Q: What does DFT-r2SCAN give for a Tl_Zn center in AlGaS4Zn (I-4) (site fraction 1/5)?
A: The net spin magnetic moment per cell is 1 Bohr magnetons and the largest on-site spin moment is 0.218 Bohr magnetons.

Q: What does LAK give for an O_C center in CHfN2Zr2 (I4/mmm) (site fraction 1/5)?
A: The density of states within about 0.4 eV of the Fermi energy is 0.291 states/eV per atom.

Task: estimate the PET-OMat-S (machine-learned potential) result for a Fe2NiPt3(110) slab (P4/mmm) (7.6-Å-thick slab).
Answer: surface energy γ 2.14 J m⁻²

Q: What does DFT-r2SCAN give for Ca2MgO6Ru (C2/m)?
A: The a-axis lattice constant is 9.356 angstrom, the cell parameter along the b axis is 5.442 angstrom and the c lattice constant is 5.477 angstrom.

Q: What does SOGGA give for an ultrathin sheet of F2MnS6 (C2/m) (1-layer) (remark: not the ground state; doubtful: it includes the strain energy of another functional's geometry)?
A: The E_form is -0.55 eV atom⁻¹.

Q: What does DFT-HSE06 give for a neutral As vacancy (site 1 of 2) in In2Ga2PAs3 (C2) (32-atom cell, from the pure elements) (remark: doubtful: it includes the strain energy of another functional's geometry)?
A: The E_f is 3.09 eV.

Q: What does DFT (LDA) give for a neutral Mg vacancy (site 1 of 2) in Mg2Cd3ZnSe6 (Cm) (36-atom cell, from the pure elements) (remark: doubtful: it includes the strain energy of another functional's geometry)?
A: The E_f is 5.08 eV.

Task: estimate the DFT-r2SCAN result for Ni5OS7 (Cm).
Answer: volume per atom 14.9 Å3/atom

Task: estimate the HSE12 result for an AsSc2Te(11-20) slab (P63/mmc) (5.9-Å-thick slab).
Answer: density of states within about 0.4 eV of the Fermi energy 0.356 states/eV per atom

Task: estimate the DFT-PBEsol result for a Fe_Mn center in cubic perovskite Cl3MnTl (Pm-3m) (site fraction 1/6).
Answer: net spin magnetic moment per cell 1 Bohr magnetons and largest on-site spin moment 4.261 Bohr magnetons

Task: estimate the DFT-PBEsol result for GaMnPd14 (P4/mmm).
Answer: density of states within about 0.4 eV of the Fermi energy 1.208 states/eV per atom, spin polarization near the Fermi level 3.85 % and largest on-site spin moment 3.907 Bohr magnetons

Task: estimate the DFT-HSE06 result for an ultrathin sheet of HfMo2O8.
Answer: calculated largest gap near EF 4.721 eV and calculated gap between the highest occupied and lowest unoccupied levels 4.721 eV

Q: What does PET-MAD-S 1.6 (machine-learned potential) give for AlCHf2 MAX phase (P63/mmc)?
A: The E_form is -0.80 eV atom⁻¹.

Task: estimate the rVV10 result for a sheet of Mo2S3Te (C2/m) (3 layers) (remark: doubtful).
Answer: conduction-band effective mass 0.68 m_0

Task: estimate the vdW-DF3-opt1 result for an AuCdRbS2(001) slab (Pcca) (3.5-Å-thick slab).
Answer: electron affinity (EA) 3.38 eV

Task: estimate the PBEsol+DMFT result for O substituting for C in CV2 (P-3m1) (1 in 9).
Answer: maximum dynamically screened moment of a d shell in the paramagnetic state 0.105 Bohr magnetons and largest instantaneous d-electron local moment 1.811 Bohr magnetons

Task: estimate the r2SCAN+SOC result for a neutral Xe interstitial in Y6RhIn2 (P-62m) (27-atom cell).
Answer: density of states within about 0.4 eV of the Fermi energy 0.974 states/eV per atom

Task: estimate the DFT-HSE06 result for a Si_Ti center in rock-salt NTi (site fraction 1/27).
Answer: energy of substitution 3.67 eV

Q: What does DFT-HSE06 give for NaScAsPO7 (P1)?
A: The mixing energy relative to NaScAs2O7 and NaScP2O7 in the C2 structure is 2.837 meV atom⁻¹.

Q: What does DFT-r2SCAN give for a neutral Ti_Sb center in Sb2TaTi5 (P-4m2) (calculated in a cell of 32 atoms)?
A: The average nearest-neighbor outward relaxation at the defect site is -0.067 angstrom and the greatest distance moved by any host atom is 0.087 angstrom.

Task: estimate the DFT-PBEsol result for AlIn2 (Fddd).
Answer: E_form 0.08 eV atom⁻¹

Q: What does optB86b-vdW give for GaIr2NiSi2Ti3 (Amm2)?
A: The density of states within about 0.4 eV of the Fermi energy is 0.634 states/eV per atom.

Q: What does PET-OMAD-S (machine-learned potential) give for a neutral H_i center in F6InPt (P-1) (pure-element reservoirs, 32-atom supercell)?
A: The E_f is -1.51 eV.

Q: What does r2SCAN+SOC give for a neutral Nb vacancy in TaNbPd (P4/nmm) (24-atom cell)?
A: The density of states within about 0.4 eV of the Fermi energy is 0.733 states/eV per atom.